DFT results

MoZn4Cd2 (I4/mmm) | GGA-PBEsol | average volume per atom: 17 A^3/atom